DFT results

## clean NiAl(110), surface Ni atom (bonded to 6 Al and 4 Ni, and to O of the adsorbate; 0.2 Å below the adsorbate-free surface's top heavy atom) beside reacted N2O (split into N2 (on Ni) and O (on Al and Ni)), adsorption density 1.08 nm⁻²
r2SCAN ΔSCF on r2SCAN+rVV10 geometries results
remark: its lab check passed, but had no case like this; other products may be lower
Ni 2p3/2 BE (vs. E_F, one-point calibration to experiment): 852.47 eV
Ni 2p3/2 binding energy shift relative to the substrate peak: -0.41 eV
initial-state component of the Ni 2p3/2 binding energy shift with respect to the substrate line: -0.11 eV
Ni 2p3/2 final-state shift vs. the substrate line: -0.30 eV